First-principles data

1. Fr4RbBr5 (010) in Immm, slab thickness = 10.9 Å: DFT-PBEsol E_vac − E_CBM 1.7 eV